{"formula": "AgMg2InTe4", "sg": "Pmn21", "case": "temperature: 300", "xc": "Boltzmann equation in r²SCAN+rVV10", "mean lattice thermal conductivity at 300 K by the Boltzmann equation in r2SCAN [W/(m K)]": 2.03, "lattice thermal conductivity in its worst direction at 300 K by the Boltzmann equation in r2SCAN [W/(m K)]": 1.85, "ratio of the best direction's lattice thermal conductivity to the worst's at 300 K by the Boltzmann equation in r2SCAN": 1.19, "mean width of the phonons, as a share of their frequency, in r2SCAN with dispersion forces at 300 K [%]": 1.8, "share of the lattice thermal conductivity that is tunnelling between modes in r2SCAN with dispersion forces at 300 K [%]": 3.97}
{"formula": "BiLa₃O₆", "sg": "C2/m", "case": "temperature: 300", "xc": "Boltzmann equation in r²SCAN", "mean lattice thermal conductivity at 300 K by the Boltzmann equation in r2SCAN [W/(m K)]": 2.00, "lattice thermal conductivity in r2SCAN at 300 K in the worst direction [W/(m K)]": 1.88, "ratio of the lattice thermal conductivity in r2SCAN at 300 K in the best direction to that in the worst": 1.13, "mean width of the phonons, as a share of their frequency, in r2SCAN at 300 K [%]": 4.7, "share of the lattice thermal conductivity that is tunnelling between modes at 300 K by the Boltzmann equation in r2SCAN [%]": 26.68}
{"formula": "Ag₂GeMgS₄", "sg": "Pc", "case": "temperature: 300", "xc": "Boltzmann equation in r²SCAN", "mean lattice thermal conductivity at 300 K by the Boltzmann equation in r2SCAN [W/(m K)]": 0.58, "lattice thermal conductivity in its worst direction at 300 K by the Boltzmann equation in r2SCAN [W/(m K)]": 0.54, "ratio of the best direction's lattice thermal conductivity to the worst's at 300 K by the Boltzmann equation in r2SCAN": 1.14, "mean width of the phonons, as a share of their frequency, at 300 K by the Boltzmann equation in r2SCAN [%]": 5.16, "share of the lattice thermal conductivity that is tunnelling between modes at 300 K by the Boltzmann equation in r2SCAN [%]": 28.32}
{"formula": "CdS₄Zn₃", "sg": "I-42m", "case": "temperature: 300", "xc": "Boltzmann equation in r²SCAN+rVV10", "mean lattice thermal conductivity at 300 K by the Boltzmann equation in r2SCAN [W/(m K)]": 13.51, "lattice thermal conductivity in its worst direction at 300 K by the Boltzmann equation in r2SCAN [W/(m K)]": 12.04, "ratio of the best direction's lattice thermal conductivity to the worst's at 300 K by the Boltzmann equation in r2SCAN": 1.18, "mean width of the phonons, as a share of their frequency, at 300 K by the Boltzmann equation in r2SCAN [%]": 1.26, "share of the lattice thermal conductivity that is tunnelling between modes at 300 K by the Boltzmann equation in r2SCAN [%]": 1.23}